Y2Pd2O5 in P4_2/m, tetragonal; PBEsol+DMFT; largest lasting moment of a d shell in the paramagnet 0.000 μB; largest instantaneous moment of a d shell 0.868 μB
KNa2YCl6 in R3, +3% biaxial strain in the (0001) plane; HSE06 hybrid DFT; calculated band gap 6.62 eV
W6PtAl in Pm-3, cubic; BLYP (remark: doubtful); density of states within about 0.2 eV of the Fermi level 0.402 states/eV per atom
CdZnSnO4 in Pmma, -3% uniaxial strain along [001]; optB88-vdW; calculated band gap 0.58 eV
Au2SnSb2 in R-3m, rhombohedral, biaxially strained by +3% in the (0001) plane; HSE06 hybrid DFT; density of states within about 0.2 eV of the Fermi level 0.387 states/eV per atom; energy relative to the unstrained cell 5.868 meV/atom; mean in-plane stress, positive in tension 1.025 GPa
MoVTe4 in P-3m1, trigonal, biaxially strained by +1% in the (0001) plane; r2SCAN+rVV10; lattice constant a 3.613 Å; lattice constant c 28.03 Å; density 6.889 g/cm³; mean distance to the nearest neighbour 2.725 Å; shortest distance from Mo to its first shell of neighbours 2.737 Å; longest distance from Mo to its first shell of neighbours 2.738 Å
Sr2BiI in R-3m; PET-OMat-S (machine-learned potential); lowest optical phonon at the zone centre (negative if imaginary) 37.49 cm⁻¹
ScZnGa in P-62m; PET-OMat-S (machine-learned potential); bulk modulus 76 GPa